Calculated properties

| crystal | space group | functional | Vzz at the Ca nucleus [×10²¹ V/m²] | asymmetry parameter of the electric field gradient at Ca | Ca quadrupolar coupling magnitude [MHz] | highest NQR transition frequency for Ca [MHz] | Vzz at the Lu nucleus [×10²¹ V/m²] | asymmetry parameter of the electric field gradient at Lu |
|---|---|---|---|---|---|---|---|---|
| Lu2CaK7B15O30 | R32 | r²SCAN | -4.16 | 0.00 | 4.10 | 0.879 | -7.29 | 0.00 |